Simulation summary

formula; symmetry; theory; formation energy [eV per atom]
Ni4Co3V9B18N18Cl32; P3m1; DFT-r2SCAN; -1.39
TaOsAs; F-43m; DFT-r2SCAN; -0.36